Task: estimate the HSE06+D3 result for 1T-hafnium diselenide (space group P-3m1, No. 164) (+1.6% [1-100] uniaxial strain).
Answer: volume per atom 25.8 Å³/atom